Computed values

Sc₂MgCBi (P4/mmm, tetragonal) by r²SCAN → (ρλ)_max (worst transport axis) 22.7 ×10⁻¹⁶ Ω m²
Pd₆FeTe (P4/mmm, tetragonal) by r²SCAN → (ρλ)_max (worst transport axis) 17.6 ×10⁻¹⁶ Ω m², current spin polarization 19 %
rhenium pentabromide (P-1, triclinic) by r2SCAN+rVV10 → (ρλ)_max (worst transport axis) 117 ×10⁻¹⁶ Ω m², current spin polarization 100 %
GaAu₈Mg₂ (Immm, orthorhombic) by r²SCAN → (ρλ)_max (worst transport axis) 17.9 ×10⁻¹⁶ Ω m²
Fe₂Mo Laves phase (P6₃/mmc, hexagonal) by r²SCAN → (ρλ)_max (worst transport axis) 15.2 ×10⁻¹⁶ Ω m², current spin polarization 12 %
TlSb (C2/m) by r2SCAN+rVV10 → (ρλ)_max (worst transport axis) 39.4 ×10⁻¹⁶ Ω m²
In₃CuPd₂Sc₃ (P-62m, hexagonal) by r²SCAN → (ρλ)_max (worst transport axis) 35.1 ×10⁻¹⁶ Ω m²
Fe₂NpSi₂ (I4/mmm, tetragonal) by r²SCAN → (ρλ)_max (worst transport axis) 29.1 ×10⁻¹⁶ Ω m²
Pd₁₂IrFe₃ (P4/mmm, tetragonal) by r²SCAN → (ρλ)_max (worst transport axis) 15.5 ×10⁻¹⁶ Ω m², current spin polarization 52 %
La2Pt3Ga6 (P-62m) by r²SCAN → (ρλ)_max (worst transport axis) 25.8 ×10⁻¹⁶ Ω m²
Y2Pd4InGe3 (P-4m2) by r²SCAN → (ρλ)_max (worst transport axis) 15.6 ×10⁻¹⁶ Ω m²
CoMgLaGe₂ (I-4m2, tetragonal) by r²SCAN → (ρλ)_max (worst transport axis) 52.8 ×10⁻¹⁶ Ω m²